With HSE06 hybrid DFT, we obtain for V_Ge in zinc blende Si0.5Ge0.5 (an ordered alloy, charge -1, spin 1/2, about Cs symmetry, nucleus: Si with 4 Ge at 2.40 Å, 4.1 Å from the atom with the most spin, mean of 2 alike) (remark: a lower, rearranged state exists; the state is in doubt; the ground state is unsure) an atomic spin population (Voronoi partitioning) of 0.019 electrons, a PAW-sphere s spin population of the atom of 0.001 electrons and a p-orbital spin population in the atom's PAW sphere of 0.008 electrons.